Calculated properties

RPBE run on NiGeSi(110) (F-43m, cubic), spin polarization neglected finished: E_vac − E_F = 4.50 eV
r²SCAN+rVV10 run on Ca2Sb2S5(10-2) (P21/c, monoclinic) finished: E_surf = 0.46 J/m²
HSEsol run on hexagonal FeInO3 (P63/mmc) finished: magnetic moment per atom = 0.00 Bohr magnetons per atom
r²SCAN+rVV10 run on MnGe2Se4 (P-1, triclinic) finished: magnetic moment per atom = 0.00 Bohr magnetons per atom